First-principles data

Task: estimate the r2SCAN result for Ga-La co-doped wurtzite AlN with 8.33% Ga and 8.33% La on the cation sites (stress-free, one quasi-random Al40Ga4La4N48 cell).
Answer: √(C33^D/ρ) 9.42 km s⁻¹

Task: estimate the transition-state theory on ωB97M-V//r2SCAN+rVV10 result for the etch step *NH2 + *NH → *N + NH3(g) (NH3 forming from NH2 and a neighbouring NH; once the site has reacted with 3 HCl) on AlN (101̄0) surface, no adsorbates (0.93 nm² cell) (remark: not checked against measurements; the initial surface may have a lower form; the products lie above the transition state).
Answer: log10 k for crossing the barrier at 25 °C (k in s⁻¹) -40.6, log10 k for crossing the barrier at 250 °C (k in s⁻¹) -17.3 and log10 k for crossing the barrier at 600 °C (k in s⁻¹) -4.8

Task: estimate the ωB97M-V//ωB97X-D3(BJ) result for the electron-impact fragmentation of SiFI₃ gas into the cation SiI₃⁺ and the atomic anion F⁻ (remark: not checked against measurements).
Answer: 0 K thermochemical threshold energy 10.07 eV

Task: estimate the ωB97M-V//ωB97X-D3(BJ) result for the gas-phase reaction NbH₃⁻ → NbH₂ + H⁻ (remark: not checked against measurements).
Answer: dissociation energy at 0 K 3.34 eV

Q: What does B2GP-PLYP-D3(BJ)//ωB97X-D3(BJ) give for the gas-phase dissociation RhCp(C2Me2) → RhCp + MeC≡CMe (C2Me2: 2-butyne) (remark: not checked against measurements)?
A: The bond cleavage energy at 0 K is 2.98 eV.

Task: estimate the PBEsol on r2SCAN+rVV10 geometries result for a shorted capacitor of wurtzite Al0.67Sc0.33N (0001) between RuO2-ended SrRuO3(001) electrodes (8 cation planes thick, ordered alloy with zigzag chains of the rarer cation, cubic perovskite SrRuO3 strained to fit the film, single domain) (remark: the same calculation in r2SCAN+rVV10 missed its lab check; the electrode is strained by up to 6.2%; an electrode reconstructed; an interface reacted; a band edge is near the Fermi level in r2SCAN+rVV10, so carriers may spill into the film; includes any change in the interface's bonding).
Answer: ferroelectric modulation of the electron barrier height (polarisation away from minus towards the electrode) 1.23 eV

Task: estimate the scalar-relativistic LDA result for an isolated neutral Br–Pd atom pair (lowest electronic state found, relative to the separate atoms) (remark: not checked against measurements).
Answer: two-body interaction energy at 1.3 Å separation 40.61 eV, two-body interaction energy at 1.4 Å separation 24.30 eV, two-body interaction energy at 1.5 Å separation 13.88 eV, two-body interaction energy at 1.6 Å separation 7.168 eV, two-body interaction energy at 1.8 Å separation 0.173 eV and two-body interaction energy at 2 Å separation -2.448 eV

Task: estimate the binary-encounter-Bethe (BEB) theory on Hartree-Fock orbitals with an ωB97M-V threshold result for gaseous BMe2(NEtMe) (name: (ethylmethylamino)dimethylborane) (remark: not checked against measurements).
Answer: ionization rate constant Kiz for Maxwellian electrons at Te = 2 eV 3.5e-16 m³/s, ionization rate constant Kiz for Maxwellian electrons at Te = 3 eV 2.9e-15 m³/s, ionization rate constant Kiz for Maxwellian electrons at Te = 5 eV 2e-14 m³/s and ionization rate constant Kiz for Maxwellian electrons at Te = 10 eV 1.1e-13 m³/s

Task: estimate the harmonic transition-state theory on rev-vdW-DF2 result for the reaction SiHOH* → SiOH* + H* on Mo(110) (remark: this method missed its lab check on barriers).
Answer: lg(k_fwd/s⁻¹) at 200 °C 12.9, lg(k_fwd/s⁻¹) at 300 °C 12.9, lg(k_fwd/s⁻¹) at 400 °C 12.9 and log10 of the backward rate constant in site⁻¹ s⁻¹ at 300 °C and unit coverages 9.4

Q: What does r2SCAN give for an O atom (bonded to 3 In and 1 Ga at 1.84 to 2.56 Å) in amorphous In-Ga-Zn oxide (In:Ga:Zn = 4:2:3) (defect-free, quenched sample 2) (remark: such values missed their lab check; a learned potential made the glass)?
A: The C_Q (e²qQ/h) of ¹⁷O is -3.80 MHz and the asymmetry parameter of the nuclear quadrupole interaction is 0.47.

Task: estimate the HSE06 (partly with r2SCAN force constants) + T-matrix and Boltzmann transport result for P-site As in c-BP (neutral, 1e20 defects/cm³) (remark: the same calculation in r2SCAN missed its lab check).
Answer: average inverse relaxation time for phonon-defect scattering at 1.5 THz 0.074 ns⁻¹, average inverse relaxation time for phonon-defect scattering at 2 THz 0.26 ns⁻¹, average inverse relaxation time for phonon-defect scattering at 3 THz 1.8 ns⁻¹, average inverse relaxation time for phonon-defect scattering at 4 THz 9.5 ns⁻¹, average inverse relaxation time for phonon-defect scattering at 6 THz 200 ns⁻¹ and average inverse relaxation time for phonon-defect scattering at 8 THz 86 ns⁻¹

Task: estimate the r2SCAN+rVV10 result for the reaction Sb (second layer) + Si (top layer) → Sb (top layer) + Si (second layer) (direct exchange between the top two layers; the two bonded atoms swap places directly, with no adatom or vacancy to help) on clean strained Si(001)-(2×1), ε∥ = −3.0% (2.22 nm² cell) (remark: not checked against measurements).
Answer: reaction energy ΔE -1.35 eV

Task: estimate the RPBE on r2SCAN+rVV10 geometries result for a shorted BaTiO₃ FeCAP (P4mm phase, (001) orientation) with SrO-terminated SrRuO₃(001) on both sides (21 cation planes thick, ending in TiO2, cubic perovskite SrRuO3 strained to fit the film, abrupt single-domain model) (remark: the same calculation in r2SCAN+rVV10 missed its lab check; a band edge may be pinned at the Fermi level; includes any change in the interface's bonding).
Answer: ferroelectric modulation of the electron barrier height (polarisation away from minus towards the electrode) 0.79 eV

Q: What does binary-encounter-Bethe (BEB) theory on Hartree-Fock orbitals with an ωB97M-V threshold give for gaseous GeBr2I2 (name: dibromodiiodogermane) (remark: not checked against measurements)?
A: The ionization rate constant Kiz for Maxwellian electrons at Te = 2 eV is 7e-16 m³/s, the ionization rate constant Kiz for Maxwellian electrons at Te = 3 eV is 5.8e-15 m³/s, the ionization rate constant Kiz for Maxwellian electrons at Te = 5 eV is 3.6e-14 m³/s and the ionization rate constant Kiz for Maxwellian electrons at Te = 10 eV is 1.7e-13 m³/s.

Task: estimate the HSE06 ΔSCF result for a Si atom (bonded to 4 Si at 2.35 to 2.36 Å; 9.2 Å into the Si from the interface) in a stack of atomistic model 2 of SiO₂ on the (001) surface of silicon (remark: atoms' shifts narrowly missed their lab check; one small model of the interface; the frozen core made Si's shifts 12% too large in test molecules).
Answer: Si 2p binding energy shift relative to the average inside the Si layer 0.01 eV

Task: estimate the PBEsol result for Ru self-diffusion along the (10-12)[1-210] symmetric tilt grain boundary in hcp Ru (remark: the same calculation in r2SCAN missed its lab check; may depend on the cell's width).
Answer: activation energy in the easiest direction minus the bulk value -1.72 eV